| crystal | space group | case | theory | remark | result |
|---|---|---|---|---|---|
| non-crystalline In–Ga–Zn oxide with [In]:[Ga]:[Zn] = 1:3:2 | - | Zn atom (bonded to 3 O and 1 H; to 4 O without the defect; 1.77 Å from the defect) at an O vacancy holding one H (charge +1; as H on metal; the missing O was bonded to 2 Ga and 1 Zn; nearest metals Ga at 1.9 Å, Zn at 1.9 Å, Ga at 2.4 Å, Ga at 3.7 Å and Zn at 3.9 Å) | r²SCAN | not checked against measurements; a learned potential made the glass; without the cell's charged background, about 0.2 eV higher per unit of positive charge; with the core hole its sign may differ | Zn 1s binding energy shift in the initial-state approximation, relative to the Zn mean in the pristine film 0.80 eV; Zn 1s binding energy shift in the initial-state approximation, relative to the same atom without the defect 0.88 eV |
| unimolecular decomposition MoOClBr⁻ → Cl + MoOBr⁻ in vacuum | - | - | ωB97M-V//ωB97X-D3(BJ) | not checked against measurements; a ground state's spin is unsure | E_diss at 0 K 5.11 eV |
| amorphous InGaZnO4 | - | O atom (bonded to 2 In, 1 Ga and 1 Zn; to 1 In, 1 Ga and 1 Zn without the defect; 2.21 Å from the defect) at an O vacancy (charge +2; the missing O was bonded to 1 In, 2 Ga and 1 Zn; nearest metals Ga at 2.2 Å, Ga at 2.2 Å, In at 2.3 Å, Zn at 2.7 Å and In at 3.3 Å) | LAK on r²SCAN geometries | such values missed their lab check; a learned potential made the glass | ¹⁷O quadrupolar coupling constant C_Q -2.60 MHz |
| non-crystalline In–Ga–Zn oxide with [In]:[Ga]:[Zn] = 10:1:1 | - | In atom (bonded to 6 O; to 7 O without the defect; 2.63 Å from the defect) at an O vacancy holding one H (charge +1; as H on metal; the missing O was bonded to 4 In; nearest metals In at 2.0 Å, In at 2.3 Å, In at 2.6 Å, In at 2.7 Å and Ga at 3.4 Å) | LAK on r²SCAN geometries | such values missed their lab check, which had only other elements; a learned potential made the glass | ¹¹⁵In nuclear quadrupole coupling constant (C_Q) -155 MHz |
| the gas-phase abstraction MoF5 + CH3 → MoF4 + CH3F | - | - | transition-state theory with Eckart tunneling on PBE0-D3(BJ)//ωB97X-D3(BJ) | not checked against measurements | log10 k_HPL at 100 °C (k in cm³/molecule/s) -15.4; log10 k_HPL at 200 °C (k in cm³/molecule/s) -14.8; log10 k_HPL at 300 °C (k in cm³/molecule/s) -14.4; log10 k_HPL at 400 °C (k in cm³/molecule/s) -14.0 |
| non-crystalline In–Ga–Zn oxide with [In]:[Ga]:[Zn] = 2:1:1 | - | In atom (with a share of the trapped electrons; neighbours O at 2.04, 2.08, 2.20 and 2.22 Å; nearest metal Zn at 2.64 Å; 2.11 Å from the defect) at an O vacancy (charge 0; the missing O was bonded to 3 In and 1 Zn; nearest metals Zn at 1.7 Å, In at 2.1 Å, In at 2.1 Å, In at 2.6 Å and In at 3.5 Å) | LAK ΔSCF on r²SCAN geometries | not checked against measurements; a learned potential made the glass | In 3d core-level shift (CLS) from the mean In binding energy in the pristine film -0.28 eV |
| LuIr3B2 | P6/mmm | (10-10) top surface, current in that plane and perpendicular to [0001], single crystal with fully diffuse surfaces | RPBE + a Boltzmann size-effect model | not checked against measurements; its bulk resistivity comes from a calculation that missed its lab check; the phonons aren't converged; the lattice has imaginary phonons at 295 K in one or more functionals | thin-film resistivity at 295 K and 5 nm thickness 147 μΩ cm; thin-film resistivity at 295 K and 10 nm thickness 131 μΩ cm; thin-film resistivity at 295 K and 20 nm thickness 123 μΩ cm |
| reconstructed hydroxylated hexagonal La2O3(0001) (OH-terminated) with 2.5 OH/nm² replaced by Cl | - | 1.20 nm^2 surface supercell | r²SCAN+rVV10 | - | valence band maximum of the slab's upper half relative to vacuum -5.90 eV; conduction band minimum of the slab's upper half relative to vacuum -1.65 eV |
| the gas-phase dissociation LaMe3 → LaMe2 + CH3 | - | - | B2GP-PLYP-D3(BJ)//ωB97X-D3(BJ) | not checked against measurements | 0 K bond dissociation energy 2.64 eV |
| Bi2Ir2O7 | Fd-3m | r2SCAN structure | LAK + Boltzmann transport with a constant mean free path | not checked against measurements | orbital magnetoresistance with the field perpendicular to the current (three-axis average, field × mean free path = 100 T nm) 1.5 %; orbital magnetoresistance with the field perpendicular to the current (three-axis average, field × mean free path = 1000 T nm) 19 %; longitudinal Lorentz-force magnetoresistance Δρ/ρ_0 (three-axis mean, B × mean free path = 100 T nm) 0.35 %; longitudinal Lorentz-force magnetoresistance Δρ/ρ_0 (three-axis mean, B × mean free path = 1000 T nm) 7.8 % |
| Rh | Fm-3m | in compression along [111], other stresses relaxed | r²SCAN | run without spin, though a magnetic state lies lower at the highest stress; past the first instability in r2SCAN | E_strain at 12% compressive strain 369.7 meV per atom; E_strain at 14% compressive strain 506.7 meV per atom; E_strain at 15% compressive strain 584.2 meV per atom; E_strain at 15.5% compressive strain 620.3 meV per atom; E_strain at 16% compressive strain 655.8 meV per atom; E_strain at 16.5% compressive strain 693.3 meV per atom |
| water-induced Si–Si bond scission in the Si(SiH3)F2-SiH3 cluster model of silicon in aqueous solution | - | associative route in pure H₂O, 3 explicit waters in addition to the reactants | DLPNO-CCSD(T)/CBS//B3LYP-D4 plus ωB97M-V/SMD solvation | this method missed its lab check; the change with temperature is unreliable | decadic logarithm of the Eyring–Polanyi rate per bond in s⁻¹ at 80 °C in neat water -2.8; decadic logarithm of the Eyring–Polanyi rate per bond in s⁻¹ at 160 °C in neat water -1.5 |
| unsupported (010) nanosheet comprising 6 cationic layers of m-ZrO2 (P21/c) | - | added O coverage of 2 per 27 Å² on each face, bound as peroxide | r²SCAN+rVV10 | not checked against measurements; the k-mesh can miss a band edge | E_ea relative to the bulk conduction-band edge (mean of both sides) 4.06 eV |
| amorphous In-Ga-Zn oxide (In:Ga:Zn = 4:1:1) | - | O atom (bonded to 1 In and 2 Ga at 1.88 to 2.13 Å), defect-free, quenched sample 2 | r²SCAN | such values missed their lab check; a learned potential made the glass | ¹⁷O quadrupolar coupling constant C_Q 5.87 MHz; electric field gradient asymmetry parameter 0.23 |
| polar orthorhombic (Pca21) Hf0.5Zr0.5O2 with Yb on 6.25% of the cation sites and compensating vacancies on 1.56% of the O sites | - | stress-free, one quasi-random Hf15Zr15Yb2O63 cell, lowest unconstrained path found for polarization reversal in 32 formula units | LDA | not checked against measurements | polarization reversal barrier 34.0 meV per formula unit |
| diamond cubic Si | Fd-3m | B on Si's site next to Ga on Si's site, in its lowest form at each charge | DD-r²SCAN | - | minimum principal component of the elastic dipole tensor, charge state -1, Fermi level at the valence band maximum (positive for expansion) -11.7 eV; P_2 (principal elastic dipole components ordered P_1 ≤ P_2 ≤ P_3, positive = expansive), q = -1, E_F = E_VBM -6.3 eV; highest elastic dipole principal value for the defect with charge -1, Fermi level at the top of the valence band (expansion positive) -6.3 eV |
| Σ19 (331)[1-10] symmetric tilt grain boundary in rock-salt TiN | - | - | GGA-PBEsol | not checked against measurements | work of separation 3.06 J m-2 |
| reaction of H2O with Si(OSiH3)3(NHSiH3) in water to give SiH3(NH2) and Si(OH)(OSiH3)3 | - | 1 molar in pure water, molecules treated as undissociated, explicit solvent omitted | ωB97M-V/C-PCM//B3LYP-D4 | checked against only a few measurements | Gibbs free energy change for the reaction at 25 °C -38.7 kJ/mol |
| SiOCH model surface of methylated a-SiO2 (2.8 Si-CH3/nm², 1.4 OH/nm²) | - | reaction O-H* + Ru(chd)(CO)3 → O-Ru(CO)3(chd·H)* (Ru(chd)(CO)3 = tricarbonyl(1,3-cyclohexadiene)ruthenium) at a full inhibitor layer of butylphosphonic acid (bound by BuPO3H2 + OH* → PC4H10O3* + H2O; 0.7 per nm²), simulation cell cross-section 1.45 nm² | ωB97M-V//r²SCAN+rVV10 | not checked against measurements; a higher saddle may lie on the way; an unconfirmed saddle; one patch of a glass that a learned potential made; the slab may have a lower form | apparent barrier (transition state vs. separated reactants) 2.60 eV; surface reaction barrier starting from the adsorbed state 3.35 eV; transition-state destabilization by the inhibitor (positive if raised), inhibited minus uninhibited surface at their respective best sites 2.04 eV |
| alpha-Co | - | Zn_Co | GGA-PBEsol | - | m_loc (solute) 0.0 μB; total magnetization change on defect formation -2.3 μB |
| substrate-free HfO2 film with a thickness of 12 cation layers, cut parallel to the (101) plane of the polar Pca21 crystal | - | polar along c, added OH⁻/H⁺ ion pairs at 1 per 36 Å² cell, anion on the positive face and cation on the negative | LDA on r²SCAN+rVV10 geometries | not checked against measurements; sensitive to the arrangement of H | vacuum level on the side the polarization points toward minus that on the opposite side 0.29 eV |
| Sc-substituted bare GaN(10-10) (single Sc, nearest same-type top-layer site not bonded to the reaction site) | - | reaction NH3(g) → NH2* + H* (dissociative adsorption; NH2 goes to the Ga atom and H to the N atom) at two bonded surface atoms (bare Ga and bare N), periodic surface cell, 1.32 nm² | transition-state theory on ωB97M-V//r²SCAN+rVV10 | r2SCAN+rVV10 missed its lab check on barriers; the adsorbed state is at another site | log10 of the surface reaction rate constant in s⁻¹, starting from the adsorbed state, at 700 °C 8.7; log10 of the surface reaction rate constant in s⁻¹, starting from the adsorbed state, at 900 °C 9.5; log10 of the surface reaction rate constant in s⁻¹, starting from the adsorbed state, at 1100 °C 10.1 |
| N-covered Al3Ta(110) surface with Al termination (atomic N adlayer) | - | cell cross-section 1.4 nm^2 | rev-vdW-DF2 | not checked against measurements; the surface itself rearranges; lies above a mixture of thinner and denser layers in rev-vdW-DF2 | E_f per adsorbate at 4.3 nm⁻² (average, referenced to N2(g)) -0.92 eV; E_f per adsorbate at 6.5 nm⁻² (average, referenced to N2(g)) -0.89 eV |
| an O vacancy in amorphous In-Ga-Zn oxide (In:Ga:Zn = 1:2:1) | - | mean over sites, Fermi level at the conduction band minimum, against ½O2 | DD-PBE0 | a learned potential made the glass; not checked against measurements | formation energy at charge +2 4.92 eV; formation energy at charge 0 3.67 eV |